Calculated properties

With PET-OMAD-S (machine-learned potential), we obtain for trigonal Pd₂AuTe₆ in P3̄1m, trigonal a second-order elastic constant C44 of 42.41 GPa, an isotropic Poisson ratio (VRH) of 0.320, a polycrystalline longitudinal sound velocity of 3.559 km/s, a S-wave velocity of the polycrystalline material of 1.830 km/s and a ΘD (elastic) of 210.7 K.